First-principles data

With r2SCAN, we obtain for a neutral missing Sc atom in Mg7Sc in I4/mmm (Mg-rich limit, 72-atom supercell) a ΔE_f of 1.27 eV.
With HSE06, we obtain for LiBa3Nb2O9 in P-3m1 a DOS within ~0.4 eV of E_F of 0.504 states/eV per atom.